Simulation summary

1. hydroxylated (-111) surface of monoclinic HfO2, with 2.3 terminal and 2.3 bridging OH per nm², recoil ejection of O from the surface, O bonded to 3 Hf atoms of the slab and 1.75 Å lower than the highest atom, initial velocity along the outward normal, 1.31 nm² supercell, T = 0 K: r2SCAN mean length of its O-Hf bonds to the surface before the kick 2.14 Å, pre-recoil Bader charge QB of the O that receives the kick -1.31 e, average Bader charge on the bonded Hf neighbours prior to recoil 2.62 e